DFT results

Calculations on the gas-phase reaction AgCl(PEt3) → AgCl + PEt3 with PBE0-D3(BJ) yield an Ag-L bond length in the reactant (L = leaving ligand, bound through P) of 2.324 Å, an overall Wiberg-Mayer bond order between the leaving ligand and the rest of the complex of 0.50, a relaxed bond force constant k_relaxed for the bond that dissociates of 138 N/m, a Bader fragment charge of the leaving ligand before dissociation of 0.34 e and an electronic dissociation energy to frozen fragments of 210 kJ mol⁻¹.